Calculated properties

DFT-PBEsol gives YScBi2O8 [P2] a m_e* of 0.37 m0.
r²SCAN+D3(BJ) gives MgCd2S2Se [I-4m2, no. 119] (using the MgZn2S2Se cell parameters) a m_e* of 0.20 m0.
GLLB-SC predicts that ordered Mg0.75Zn0.25Se [P-43m, no. 215] has a m_e* of 0.21 m0.
DFT-r2SCAN gives LaAlSe2 [Pmn21] a m_e* of 0.93 m0.